r²SCAN+rVV10 predicts that a V adatom on Ru(0001) (remark: this method missed its lab check on barriers; the program warned about an electronic state) has an adatom migration barrier for hopping in the most favourable direction of 0.472 eV.
r²SCAN+rVV10 gives a single Zn adatom on Al(111) (remark: this method missed its lab check on barriers) an adatom migration barrier for hopping in the most favourable direction of 0.063 eV.
DFT (PBEsol) predicts that an isolated Pt adatom on two pseudomorphic Ag layers grown on Pt(111) (remark: not checked against measurements; the added element's arrangement is assumed) has an adatom migration barrier for hopping in the most favourable direction of 0.045 eV.
r²SCAN+rVV10 predicts that a Cl adatom on Rh(111) (remark: this method missed its lab check on barriers; the slab's magnetism may be an artefact) has an adatom migration barrier for hopping in the most favourable direction of 0.159 eV.
rev-vdW-DF2 gives a single N adatom on bare CoSi2(111), ending in a Si-Co-Si trilayer (remark: the same calculation in r2SCAN+rVV10 missed its lab check on barriers) an adatom migration barrier for hopping in the most favourable direction of 0.582 eV.
HSE06//r²SCAN+rVV10 predicts that a single V adatom on Si(111), with one F on each top Si atom (remark: the same calculation in r2SCAN+rVV10 missed its lab check on barriers; the program warned about an electronic state; an idealized termination) has an adatom migration barrier for hopping in the most favourable direction of 0.205 eV.
DFT (PBEsol) gives a Si adatom on Ag(100) (remark: the same calculation in r2SCAN+rVV10 missed its lab check on barriers) an adatom migration barrier for hopping in the most favourable direction of 0.967 eV and a surface exchange barrier of 0.453 eV.
HSE06//r²SCAN+rVV10 predicts that one Ga adatom on the H-saturated 4H-SiC(0001) surface, a single H on each topmost Si atom (remark: the same calculation in r2SCAN+rVV10 missed its lab check on barriers) has an adatom migration barrier for hopping in the most favourable direction of 0.013 eV.
DFT (PBEsol) gives a single Au adatom on Hf(0001) (remark: the same calculation in r2SCAN+rVV10 missed its lab check on barriers) an adatom migration barrier for hopping in the most favourable direction of 0.214 eV.
RPBE gives Pt/Ir(111) (single adatom, 1.5% biaxial tensile strain) (remark: not checked against measurements) an adatom migration barrier for hopping in the most favourable direction of 0.233 eV.
r²SCAN+rVV10 predicts that Co/β-Si₃N₄(0001) (single adatom, clean surface) (remark: this method missed its lab check on barriers; the adatom is metastable, as it's lower once it enters or rearranges the surface; assumes that the spin changes freely along the path; the surface is metastable, as it has a lower form) has an adatom migration barrier for hopping in the most favourable direction of 1.243 eV.
DFT (PBEsol) gives isolated W_ad on Cu(100) with a 1/4 ML C adlayer (remark: not checked against measurements; a lower site may have been missed; the adatom is metastable, as it's lower once it enters or rearranges the surface; functionals disagree on its spin; the added element's arrangement is assumed) an adatom migration barrier for hopping in the most favourable direction of 0.586 eV.
HSE06//r²SCAN+rVV10 gives a single Cl atom adsorbed on monolayer 1T-ZrS₂ (remark: the same calculation in r2SCAN+rVV10 missed its lab check on barriers) an adatom migration barrier for hopping in the most favourable direction of 0.222 eV.
HSE06//r²SCAN+rVV10 predicts that an As adatom on bare GaAs(110) (remark: the same calculation in r2SCAN+rVV10 missed its lab check on barriers; a lower route may have been missed) has an adatom migration barrier for hopping in the most favourable direction of 1.129 eV and an E_a for hopping along the second-fastest diffusion direction of 1.155 eV.
DFT (PBEsol) gives a single H atom adsorbed on monolayer MoTe₂ (remark: the same calculation in r2SCAN+rVV10 missed its lab check on barriers; the program warned about an electronic state) an adatom migration barrier for hopping in the most favourable direction of 1.141 eV.
DFT (PBEsol) gives a single Zr adatom on Au(100) (remark: the same calculation in r2SCAN+rVV10 missed its lab check on barriers; the adatom is metastable, as it's lower once it enters or rearranges the surface) an adatom migration barrier for hopping in the most favourable direction of 1.401 eV and a surface exchange barrier of 0.087 eV.